Simulation summary

hybrid DFT (HSE06) predicts that the (10$\bar{1}$) Bi$_5$Nb$_2$O$_{12}$ surface [C2/m] (outermost layer O, subsurface O and Bi, from the bulk band edges) has an electron affinity (EA) of 2.27 eV.